With LDA, we obtain for NiAu4Li (No. 123) an electronic density of states near the Fermi level (within about 0.2 eV) of 0.504 states/eV per atom.
Calculations on VIr3Al2 (P4/mmm) with PET-MAD-S 1.6 (machine-learned potential) yield a volume per atom of 14 A^3/atom.
Calculations on Ga7AlN5As3 (No. 156) (under biaxial strain of -4.5% in the (0001) plane) with r2SCAN yield a volume per atom of 14 A^3/atom.
Calculations on NaRa2O6Br (No. 225) (biaxially strained by -1.5% in the (001) plane, cell otherwise fixed) with HSE06 yield a computed lowest direct bandgap of 2.926 eV.
Calculations on Zr2RuRh (No. 225) with MS-PBEl yield a formation energy from the elements of -0.7 eV atom⁻¹.
With PBEsol, we obtain for MoRu3Ge2 (No. 123) (remark: without LO-TO splitting) a highest-frequency Γ mode without LO–TO splitting of 264 cm⁻¹.
With HSE06, we obtain for AgCuIn2Te4 (I-42m) an electron band mass of 0.07 m0.
With CAM-B3LYP, we obtain for ordered Ge0.25Si0.75 (No. 51) (under uniaxial strain of +2% in the [100] direction, other dimensions fixed) a computed bandgap of 3.6 eV.
With HISS+SOC, we obtain for RhPt2NiAl4 (Cmmm) an electronic density of states near the Fermi level (within about 0.2 eV) of 0.284 states/eV per atom.
Calculations on ScTaB4 (No. 191) with r2SCAN yield a mass density of 7.893 g/cm³, an average nearest-neighbour interatomic distance of 2.012 Å, a unit cell dimension a of 3.083 Å, a cell length c of 6.878 Å and a mean bond length between the Ta site and its 12 nearest neighbours of 2.446 Å.
With PBEsol, we obtain for CaZnIn (No. 139) a formation energy from the elements of -0.3 eV atom⁻¹.
Calculations on Co2FePd5 (No. 139) with WC yield a net magnetization of 1.1 Bohr magnetons per atom.
With HSE06, we obtain for V2MoSi (No. 131) (remark: doubtful: it includes the strain energy of another functional's geometry) a formation energy from the elements of -0.5 eV atom⁻¹.
Calculations on ordered CaZn0.25Hg0.75As (No. 1) with HISS yield a computed bandgap of 1.0 eV.
With PBEsol, we obtain for MnZnP2O7 (No. 5) an isotropic shear modulus μ (Hill approximation) of 43.94 GPa, a Hill-averaged Young's modulus of 118.4 GPa, a highest spin moment of any atom of 4.280 Bohr magnetons, a ν (Hill average) of 0.347, a longitudinal sound velocity vl (polycrystalline) of 6.828 km/s and an aggregate shear-wave velocity VS of 3.302 km/s.
Calculations on AlB5N6 (No. 156) (under biaxial strain of +2.25% in the (0001) plane) with PBEsol (remark: without LO-TO splitting) yield a highest-frequency Γ mode without LO–TO splitting of 1233 cm⁻¹.